First-principles data

We ran RPBE+D3 on a two-dimensional structure of Sn2SeSTe2 (remark: doubtful: it includes the strain energy of another functional's geometry) and found that its energy of mixing from SnSeTe and SnSTe as such sheets is 2.029 meV/atom.